r²SCAN run on trigonal lithium potassium sulphate finished: electron density of states mass = 0.61 m_e, effective density of conduction states at 300 K = 1.2e+19 per cm³, distance to the next conduction band = 1.41 eV, hole mass = 4.8 m_e, hole density of states mass = 8.2 m_e, effective density of valence states at 300 K = 5.9e+20 per cm³
r²SCAN run on Al2GeN4Zn (#121) finished: shear modulus = 117 GPa, Young's modulus = 294 GPa, Poisson ratio = 0.26, density = 4.74 g/cm³, hydrostatic bulk modulus = 200 GPa, universal anisotropy index = 1.1